Computed values

Task: estimate the harmonic transition-state theory on RPBE//rev-vdW-DF2 result for bond cleavage in MoF5* forming MoF4* + F* on Si-terminated tetragonal MoSi2(112) after preadsorption of 14.5 F atoms nm⁻² (cell cross-section 1.24 nm^2) (remark: the layer has a lower arrangement that the search missed; the surface itself rearranges; counts from the reactant's rearranged layer; the top may be too high, as its layer is in a higher form than the reactant's; may include a further rebuilding of the surface; may be too fast, as any rise to the separated fragments isn't counted).
Answer: log10 of the unblocked reaction probability per gas-surface encounter at 300 °C (no blocking by the layer) -35.8

Q: What does HSE give for a C-on-O substitution in rock-salt MgO (total spin moment of 1 μB in the -1 charge state and 0 μB in the -2 charge state) (remark: the carrier changes its orbital on the way; such barriers missed their lab check, and real ones can be far lower)?
A: The Eb,n (classical, CC diagram, q = -1 before capture) is 0.06 eV and the Marcus barrier height for electron trapping at the defect with charge -1 is 0.06 eV.

Task: estimate the PBEsol on HSE06 geometries result for an Y-on-La substitution paired with an Y-on-La substitution in A-type La2O3 (q = -1, S = 1/2, approximately C1 symmetry) (remark: the defect's images may have set the spin's place).
Answer: total lanthanum spin population 0.51 electrons, total oxygen spin population 0.44 electrons and total yttrium spin population 0.04 electrons

Q: What does ωB97M-V/SMD//B3LYP-D4 with no outer waters give for the [Hg(C2H3N3)2(H2O)3]²⁺ complex in water (distorted square pyramidal, singlet, ligand bound by 2 ring N, protonated at ring N ×2; ligand, in any protonation state: 1,2,4-triazole) (remark: a structure keeps a stray imaginary mode)?
A: The lowest Wiberg bond order from Hg to the ligand's ring N is 0.35, the highest Wiberg bond order from Hg to the ligand's ring N is 0.36 and the largest Hg–water Wiberg bond order is 0.04.

Q: What does r²SCAN give for an O atom (bonded to 1 Ga and 2 Zn; 3.59 Å from the defect) at an O vacancy holding one H (charge -1; as H on metal; the missing O was bonded to 1 Ga and 3 Zn; nearest metals Zn at 1.8 Å, Zn at 1.9 Å, Zn at 1.9 Å, Ga at 2.3 Å and Zn at 3.2 Å) in amorphous Ga-Zn oxide (Ga:Zn = 1:2) (remark: not checked against measurements; a learned potential made the glass; metals trap two of the electrons, and in HSE06 such forms are almost never as stable as charge +1; without the cell's charged background, about 0.2 eV higher per unit of positive charge; with the core hole its sign may differ)?
A: The O 1s XPS binding energy shift (initial-state approximation) referenced to the mean of all O sites in the defect-free film is -0.86 eV and the initial-state ΔBE(O 1s) vs. the same atom without the defect is -0.30 eV.

Q: What does r²SCAN give for a Zn atom (bonded to 4 O; 2.92 Å from the defect) at an O vacancy (charge 0; the missing O was bonded to 2 In and 1 Zn; nearest metals In at 1.7 Å, In at 1.9 Å, Zn at 2.0 Å, Zn at 2.9 Å and Ga at 3.6 Å) in amorphous In-Ga-Zn oxide (In:Ga:Zn = 2:1:2) (remark: not checked against measurements; a learned potential made the glass; with the core hole its sign may differ)?
A: The Zn 1s XPS binding energy shift (initial-state approximation) referenced to the mean of all Zn sites in the defect-free film is 0.13 eV and the initial-state ΔBE(Zn 1s) vs. the same atom without the defect is 0.14 eV.

Q: What does r²SCAN+rVV10 give for polar orthorhombic (Pca21) HfO2 with N on 3.12% of the anion sites and compensating vacancies on 1.56% of the O sites ((111) film at +2% biaxial strain, Hf32O61N2 cell, uniform polarization reversal through the tetragonal structure) (remark: not checked against measurements; the tetragonal structure is distorted)?
A: The polarization reversal barrier is 51.6 meV per formula unit, the energy offset of the reversed-polarization state from the starting state, without dopant migration is -0.1 meV per formula unit, the Ps = ΔP/2 along the c axis is 45.2 μC cm⁻² and the projection of the spontaneous electric polarisation onto the film normal is 25.7 μC cm⁻².

Q: What does finite-field PBEsol give for those unreacted Ge-H bonds that were held in place (2 per cell) around the step Si-H* + Hf(NEtMe)4 → Si-Hf(NEtMe)3* + HNEtMe on Si0.5Ge0.5(100)-(2×1):H (one H bonded to each dimer atom) (supercell cross-section 1.2 nm²) (remark: not checked against measurements; one random arrangement of the alloy; each bond is taken as a local mode)?
A: The sum of the infrared intensities of their stretching vibrations before the step, for light polarized along the surface normal is 53 km/mol.

Task: estimate the HSE06 on r²SCAN geometries result for an O atom (bonded to 3 In and 1 Ga at 2.08 to 2.25 Å) in amorphous In-Ga oxide (In:Ga = 2:1) (defect-free, quenched sample 3) (remark: such values missed their lab check; a learned potential made the glass).
Answer: C_Q(¹⁷O) 1.71 MHz

Task: estimate the ωB97M-V/SMD//B3LYP-D4 result for the aqueous cleavage of the Si-O bond of SiH(SiH3)2-OH (a cluster model of silicon) by water (helped by H3PO4) (3 further explicit waters, etchant at 1 mol/L, associative path) (remark: this method missed its lab check).
Answer: electronic part (gas phase) of the Gibbs activation barrier at 25 °C 24.5 kJ/mol, continuum solvation term of the activation Gibbs energy ΔG‡ at 25 °C -15.5 kJ/mol, zero-point energy contribution to the Gibbs free energy of activation at 25 °C 0.8 kJ/mol, thermal enthalpy contribution to ΔG‡ at 25 °C 2.1 kJ/mol and −TΔ‡S (25 °C) 48.7 kJ/mol

Task: estimate the G0W0@ωB97X-D3(BJ)//ωB97X-D3(BJ) result for gaseous BBrI (name: bromoiodoboron) (remark: not checked against measurements).
Answer: binding energy of the occupied level numbered 1 from the HOMO, degenerate sets counted once 8.4 eV, binding energy of the occupied level numbered 2 from the HOMO, degenerate sets counted once 10.3 eV, binding energy of the occupied level numbered 3 from the HOMO, degenerate sets counted once 10.5 eV, binding energy of the occupied level numbered 4 from the HOMO, degenerate sets counted once 10.6 eV, binding energy of the occupied level numbered 5 from the HOMO, degenerate sets counted once 11.9 eV and binding energy of the occupied level numbered 6 from the HOMO, degenerate sets counted once 12.2 eV

Task: estimate the r²SCAN result for C on the Si site paired with a vanadium-on-Si substitution in 4H-SiC (ground-state structure at each charge state q) (remark: not checked against measurements).
Answer: relaxation volume in charge state 0 -6.3 Å3, biaxial strain coefficient of the formation energy, (001) plane, tensile strain positive, charge state q = 0 128 meV/%, strain derivative of the defect formation energy for uniaxial stress along [100] (tensile strain positive), charge state 0, minimum over defect orientations 20 meV/% and highest slope of formation energy vs. tensile strain among defect orientations, uniaxial stress along [100], charge 0 68 meV/%

Task: estimate the r²SCAN+rVV10 result for the reaction O-H* + TiCl4 → O-TiCl3* + HCl (first ligand exchange) on hydroxylated rutile-phase SnO2(110) bearing 4.7 terminal and 4.7 bridging OH groups per nm² (periodic surface cell, 1.29 nm²) (remark: sensitive to the slab's thickness).
Answer: new Ti-O bond length in the product 1.73 Å

Task: estimate the RPBE on r²SCAN geometries result for a Cr-on-Zr substitution in zirconium carbide (ZrC) [Fm-3m, no. 225] (chemical potentials bounded by the elemental phases or spontaneous vacancy formation, competing compounds not considered) (remark: not checked against measurements).
Answer: dissolution energy of Cr from bulk Cr (Zr-rich) 2.39 eV and dissolution energy of Cr from bulk Cr (C-rich) 1.52 eV

Q: What does r²SCAN on r²SCAN+rVV10 geometries give for a Cl atom (bonded to 3 Ag of the surface) of the adsorbed product of the step TiCl4 → TiCl3* + Cl* on bare Ag(111) (coverage 0.87 per nm²) (remark: the product may have lower forms)?
A: The Bader charge on Cl in the ground state is -0.56 e, the Cl Bader charge (core-hole state, incl. hole charge) is -0.01 e and the adsorbate Bader electron gain in the core-hole state (overstates charge transfer) is 0.54.

Q: What does HSE give for a Cu-on-Pb substitution in B1 PbSe (chemical potentials referenced to the elemental phases) (remark: not checked against measurements)?
A: The defect formation energy at mid-gap is 0.92 eV, the most stable charge state with the Fermi level at midgap is -1 e and the formation energy (charge -1, Fermi level at VBM) is 1.28 eV.

Q: What does PBEsol on r²SCAN geometries give for an extra W atom in amorphous TiB2 (relaxed from the largest voids, mean over sites) (remark: the same calculation in r2SCAN missed its lab check; a learned potential made the glass; the glass settled further at some sites; single hops understate the barrier to diffusion)?
A: The smallest single-jump activation barrier is 2.53 eV.

Q: What does r²SCAN ΔSCF on r²SCAN+rVV10 geometries give for a C atom (in C4H10Ga; bonded to 2 H, C and Ga; one of 2 alike) of the adsorbed product of the step GaEt3 → GaEt2* + Et* on bare monoclinic HfO2(-111) (coverage 0.76 per nm²) (remark: not checked against measurements; the product may have lower forms)?
A: The C 1s binding energy shift referenced to C bonded to 2 H, C and Ga in gaseous triethylgallium is -0.46 eV, the ΔEIS(C 1s) relative to C bonded to 2 H, C and Ga in GaEt3 gas is 0.59 eV and the final-state (screening) part of the C 1s shift (relative to C bonded to 2 H, C and Ga in gaseous GaEt3) is -1.05 eV.

Q: What does PBEsol on r²SCAN+rVV10 geometries give for a vacuum-separated ZrO2 (100) slab containing 6 cation planes and constructed from the non-centrosymmetric orthorhombic structure (space group Pca2_1) (c-axis polarization, (1×2) surface cell, unpassivated, 1 Sn on Zr sites in a 51 Å² cell, dopants in the second cation layer) (remark: the same calculation in r2SCAN+rVV10 missed its lab check; the doped film is only metastable with the dopants in the middle)?
A: The segregation energy from the film's middle (negative if favorable) is -0.070 eV per Sn.

Task: estimate the r²SCAN+rVV10 result for the reaction NH2* → NH* + H* (decomposition of an adsorbed fragment; the group's H moves to a surface C atom that is two bonds from its site) at two neighbouring top atoms (C-NH2 and bare C) on otherwise hydrogen-covered diamond (111) surface (slab area 0.88 nm² per cell).
Answer: outward dipole change Δμ per cell (TS − initial surface) -0.10 e Å and product-state change in the outward cell dipole, referenced to the surface before the step -0.05 e Å

Q: What does r²SCAN+rVV10 give for HBr/anatase-TiO2(001) (coverage 3.1 nm⁻², clean starting surface) (1.28 nm^2 surface supercell) (remark: a rebuilt layer, which a real surface needn't reach; the starting surface has a lower form)?
A: The E_HOMO of the slab's top half (vs. vacuum level) is -7.70 eV and the lowest empty level of the top half of the slab, measured from vacuum is -5.62 eV.

Task: estimate the G0W0@ωB97X-D3(BJ)//ωB97X-D3(BJ) result for gaseous IrCl(PF3)2 (name: chlorobis(trifluorophosphine)iridium) (remark: not checked against measurements).
Answer: binding energy of the occupied level numbered 7 from the HOMO, degenerate sets counted once 13.2 eV, binding energy of the occupied level numbered 8 from the HOMO, degenerate sets counted once 14.9 eV, binding energy of the occupied level numbered 9 from the HOMO, degenerate sets counted once 15.7 eV, binding energy of the occupied level numbered 10 from the HOMO, degenerate sets counted once 16.5 eV, binding energy of the occupied level numbered 11 from the HOMO, degenerate sets counted once 17.0 eV and binding energy of the occupied level numbered 12 from the HOMO, degenerate sets counted once 18.2 eV

Task: estimate the r²SCAN result for a Cl-on-Se substitution paired with an interstitial H atom in 2H-WSe2 [P63/mmc, no. 194] (2H polytype, at the measured lattice, charge -1, Cs symmetry, local vibrational mode: the 3rd highest of 3).
Answer: harmonic vibrational wavenumber 821 1/cm and harmonic wavenumber with deuterium substituted for the hydrogen atom of the defect 585 1/cm

Task: estimate the PBEsol on r²SCAN geometries result for an Na atom inserted into amorphous Cu50Zr50 (relaxation started from the biggest holes in the network, averaged over sites) (remark: the same calculation in r2SCAN missed its lab check; a learned potential made the glass; single hops understate the barrier to diffusion).
Answer: smallest single-jump activation barrier 1.09 eV

Task: estimate the optB88-vdW//rev-vdW-DF2 result for the SiHCl3/NiSi(111) adsorption system (Ni/Si-terminated, 1.7 CH2CHCH2/nm² preadsorbed) (cell cross-section 1.16 nm^2) (remark: the same calculation in rev-vdW-DF2 missed its lab check on clean surfaces).
Answer: adsorption energy (negative values indicate binding) -0.58 eV and E_ads − E_ads(clean surface), positive if weaker -0.08 eV

Task: estimate the DD-RSH-CAM result for a vanadium-on-Hf substitution in hafnon (HfSiO4) (remark: a charge may not be stable; the carriers may be the host's own; this method missed its lab check).
Answer: lowest stable defect charge state -3 e

Task: estimate the r²SCAN+rVV10 result for a parallel bilayer of GaSe-type AlSe on SnS2 in AbC AbbA stacking (sites lettered from the bottom, anions in capitals, strained to a common lattice) (remark: not checked against measurements).
Answer: VBM relative to the vacuum level above (at 0.31 of the way from Γ to K) -6.055 eV, layer-projected weight of the valence band maximum (VBM) on layer 1 from the bottom 7 %, layer-projected weight of the valence band maximum (VBM) on layer 2 from the bottom 93 %, CBM energy at the M point referenced to the top-surface vacuum level -5.149 eV, contribution of layer 1 from the bottom to the conduction band minimum 98 % and contribution of layer 2 from the bottom to the conduction band minimum 2 %

Task: estimate the rev-vdW-DF2 result for a bilayer of GaSe-type Ga2SeTe (Te-Ga-Ga-Se from the bottom) on SnSe2 in AbC AbbA stacking (stacking listed bottom to top, anions in uppercase, layers strained to a common in-plane lattice constant) (remark: not checked against measurements; rough, as the gap is nearly or fully closed).
Answer: electrostatic potential jump from the vacuum below to the vacuum above 63.9 mV, wavenumber of the rigid-layer shear mode 16.3 1/cm and interlayer breathing mode of rigid layers 24.2 1/cm

Q: What does optB88-vdW//rev-vdW-DF2 give for the surface reaction Ti(CH3)Cl2* → TiCl2* + CH3* on C54 TiSi2(131) (Si/Ti termination, a < b < c setting) (remark: this method puts whole depositions too far uphill)?
A: The reaction energy relative to isolated adsorbed species, without coadsorbate interactions is -0.13 eV.

Task: estimate the binary-encounter-Bethe (BEB) theory on Hartree-Fock orbitals with an ωB97M-V threshold result for gaseous ZnMe(SiCl3) (name: methyl(trichlorosilyl)zinc) (remark: this method missed its lab check).
Answer: peak electron-impact TICS 17.4 Å²

Q: What does a mean-field microkinetic model on rev-vdW-DF2 (worse than guessing on published processes) give for thermal ALD of Ru on Ru(10-11) from alternating pulses of (η5-C5H5)Ru(CO)2(C2H5) and N2H4 (doses: 10 Pa for 2 s then 100 Pa for 10 s, with 5 s purges) (remark: this model missed its lab check; the model has no sink for the precursor's carbon, so any that stays limits growth; no growth of Ru, with solid C favoured; that may be false, as this functional puts deposition too far uphill)?
A: The net GPC (Ru, 100 °C) is 0.00 atoms/nm², the net GPC (Ru, 200 °C) is 0.00 atoms/nm² and the net GPC (Ru, 300 °C) is 0.00 atoms/nm².

Q: What does GGA-PBEsol give for the band of the O-H stretch of OH bonded to Ga (the higher in wavenumber of 2 such; one mode per cell) at the reacting site after the step O-H* + SiMe3(NMe2) → O-SiMe3* + HNMe2 on (110) face of GaAs whose topmost Ga atoms each carry one OH and whose topmost As atoms each carry one H (supercell cross-section 1.4 nm²) (remark: the product may have lower forms)?
A: The average bond length for the stretching mode is 0.973 Å.